DFT results

Mo3Al4 (I4/mmm, no. 139) by SevenNet-l3i5 (machine-learned potential) → Voigt–Reuss–Hill shear modulus 34.95 GPa, Hill-averaged Young's modulus 97.37 GPa, c11 187.3 GPa, c12 150.2 GPa, c13 116.3 GPa, c33 222.7 GPa
MnNi3Te2Se2 (Cmm2, no. 35) by SevenNet-l3i5 (machine-learned potential) → volume 20.3 Å³ per atom
Mn5B2 (C2/c), +2% uniaxial strain along [010] by HSE12s (remark: doubtful: the result may owe much to the strain of another method's geometry) → magnetization M 2.34 μB/atom
Zn3CdPb4As6Sb2 (P1, no. 1) by SCAN+rVV10 → calculated VBM–CBM gap 0.00 eV
hexagonal Pt2Si, +4.5% shear strain between [1-100] and [11-20] by r2SCAN → density of electronic states g(E) within roughly 0.2 eV on either side of the Fermi level 0.195 states/eV per atom, energy difference ΔE with respect to the unstrained lattice 0.885 meV/atom, shear stress τ 0.528 GPa
SrYAgSe3 (Cmcm, no. 63) by r2SCAN → a-axis lattice constant 4.183 Å, unit-cell edge length b 13.82 Å, cell parameter along the c axis 10.71 Å, crystal density 5.594 g cm⁻³, average distance from each atom to its closest neighbor 2.743 Å, minimum first-shell distance around Y 2.912 Å
Cd2Hg3Te5 (R3m, no. 160) by r2SCAN → E_form -0.34 eV per atom
chalcopyrite CdSnP2, +3.6% shear strain between [110] and [001] by AK13 → reciprocal of the direction-averaged inverse hole effective mass 0.286 m_e